Task: estimate the diffusion Monte Carlo on cohesion (with LDA's fixed nodes, against r2SCAN) result for SrK<sub>6</sub>Br<sub>8</sub> (Fm-3m).
Answer: correction by diffusion Monte Carlo to the cohesive energy 0.10 eV per atom

Task: estimate the diffusion Monte Carlo on cohesion (with LDA's fixed nodes, against r2SCAN+rVV10) result for MgCaSrP<sub>2</sub> (Cmc2<sub>1</sub>).
Answer: correction by diffusion Monte Carlo to the cohesive energy -0.29 eV per atom

Q: What does diffusion Monte Carlo on cohesion (with LDA's fixed nodes, against r2SCAN+rVV10) give for beta-ZrNCl?
A: The correction by diffusion Monte Carlo to the cohesive energy is -0.02 eV per atom.

Task: estimate the diffusion Monte Carlo on cohesion (with LDA's fixed nodes, against r2SCAN) result for rock-salt MgSe (Fm-3m).
Answer: correction by diffusion Monte Carlo to the cohesive energy -0.04 eV per atom

Q: What does diffusion Monte Carlo on cohesion (with LDA's fixed nodes, against r2SCAN) give for Ba4SrO5 (I4/m)?
A: The correction by diffusion Monte Carlo to the cohesive energy is -0.04 eV per atom.

Task: estimate the diffusion Monte Carlo on cohesion (with LDA's fixed nodes, against r2SCAN) result for NaIO<sub>3</sub> (R3m).
Answer: correction by diffusion Monte Carlo to the cohesive energy -0.12 eV per atom

Q: What does diffusion Monte Carlo on cohesion (with LDA's fixed nodes, against r2SCAN) give for MgTe (F-43m)?
A: The correction by diffusion Monte Carlo to the cohesive energy is 0.04 eV per atom.

Task: estimate the diffusion Monte Carlo on cohesion (with LDA's fixed nodes, against r2SCAN) result for SrSiO3 (Pm-3m).
Answer: correction by diffusion Monte Carlo to the cohesive energy -0.02 eV per atom

Task: estimate the diffusion Monte Carlo on cohesion (with LDA's fixed nodes, against r2SCAN) result for BeMgSe<sub>2</sub> (I-42d).
Answer: correction by diffusion Monte Carlo to the cohesive energy -0.05 eV per atom

Q: What does diffusion Monte Carlo on cohesion (with LDA's fixed nodes, against r2SCAN+rVV10) give for Te<sub>2</sub>O<sub>5</sub> (P2<sub>1</sub>)?
A: The correction by diffusion Monte Carlo to the cohesive energy is -0.47 eV per atom.

Task: estimate the diffusion Monte Carlo on cohesion (with LDA's fixed nodes, against r2SCAN+rVV10) result for As2Te2S (R-3m).
Answer: correction by diffusion Monte Carlo to the cohesive energy -0.21 eV per atom

Task: estimate the diffusion Monte Carlo on cohesion (with LDA's fixed nodes, against r2SCAN) result for Ca<sub>2</sub>NaCl<sub>5</sub> (Cmcm).
Answer: correction by diffusion Monte Carlo to the cohesive energy -0.03 eV per atom

Q: What does diffusion Monte Carlo on cohesion (with LDA's fixed nodes, against r2SCAN) give for Sr<sub>3</sub>Se<sub>2</sub>O<sub>6</sub>Cl<sub>2</sub> (C2)?
A: The correction by diffusion Monte Carlo to the cohesive energy is -0.05 eV per atom.

Q: What does diffusion Monte Carlo on cohesion (with LDA's fixed nodes, against r2SCAN) give for L-Mg<sub>2</sub>NF?
A: The correction by diffusion Monte Carlo to the cohesive energy is -0.09 eV per atom.

Q: What does diffusion Monte Carlo on cohesion (with LDA's fixed nodes, against r2SCAN+rVV10) give for BaAs<sub>2</sub>P (C2/m)?
A: The correction by diffusion Monte Carlo to the cohesive energy is -0.28 eV per atom.

Q: What does diffusion Monte Carlo on cohesion (with LDA's fixed nodes, against r2SCAN+rVV10) give for Ca<sub>2</sub>Si<sub>5</sub>N<sub>8</sub> (Cc)?
A: The correction by diffusion Monte Carlo to the cohesive energy is -0.13 eV per atom.

Task: estimate the diffusion Monte Carlo on cohesion (with LDA's fixed nodes, against r2SCAN) result for monoclinic RbK2(CO3)F (C2, #5).
Answer: correction by diffusion Monte Carlo to the cohesive energy -0.03 eV per atom

Q: What does diffusion Monte Carlo on cohesion (with LDA's fixed nodes, against r2SCAN) give for Ba4B2ON4 (Cmce)?
A: The correction by diffusion Monte Carlo to the cohesive energy is -0.10 eV per atom.

Task: estimate the diffusion Monte Carlo on cohesion (with LDA's fixed nodes, against r2SCAN+rVV10) result for Y<sub>2</sub>SrTe<sub>4</sub> (P2/m).
Answer: correction by diffusion Monte Carlo to the cohesive energy 0.02 eV per atom

Task: estimate the diffusion Monte Carlo on cohesion (with LDA's fixed nodes, against r2SCAN) result for SbO<sub>5</sub>P (C2/c).
Answer: correction by diffusion Monte Carlo to the cohesive energy 0.07 eV per atom

Q: What does diffusion Monte Carlo on cohesion (with LDA's fixed nodes, against r2SCAN) give for Al2CS (R-3m)?
A: The correction by diffusion Monte Carlo to the cohesive energy is -0.01 eV per atom.

Q: What does diffusion Monte Carlo on cohesion (with LDA's fixed nodes, against r2SCAN) give for As<sub>2</sub>Te<sub>2</sub>Se (P2<sub>1</sub>/c)?
A: The correction by diffusion Monte Carlo to the cohesive energy is 0.03 eV per atom.

Task: estimate the diffusion Monte Carlo on cohesion (with LDA's fixed nodes, against r2SCAN) result for magnesite (MgCO3) (R-3c).
Answer: correction by diffusion Monte Carlo to the cohesive energy -0.05 eV per atom

Task: estimate the diffusion Monte Carlo on cohesion (with LDA's fixed nodes, against r2SCAN) result for BaZnF4 (Cmc21).
Answer: correction by diffusion Monte Carlo to the cohesive energy -0.06 eV per atom